With optB88-vdW//rev-vdW-DF2, we obtain for the dissociation of adsorbed CH3NHCH into adsorbed CH3NHC and H on Ru(0001) (remark: the same calculation in rev-vdW-DF2 missed its lab check) a forward activation barrier from the adsorbed reactant of 0.20 eV.

Calculations on the reaction Si(CH3)(OC(CH3)(CHC(CH3)(O)))* → acac* + SiCH3* on Mo(110) (acac: acetylacetonate) with RPBE//rev-vdW-DF2 yield a forward activation barrier from the adsorbed reactant of 0.01 eV.